crystal  symmetry  functional  result
Li$_{15}$Ga$_4$  No. 2  GGA-PBE  ρ 2.03 g/cm³; E$_{hull}$ (compound itself excluded from the hull) 5 meV/atom; crystal binding energy relative to isolated atoms 2.02 eV atom⁻¹; density of states at the Fermi level 0.29 per eV per atom
Tb$_2$Mn$_2$O$_7$ pyrochlore  -  r²SCAN+U  ρ 7.29 g/cm³; E$_{hull}$ (compound itself excluded from the hull) -39 meV/atom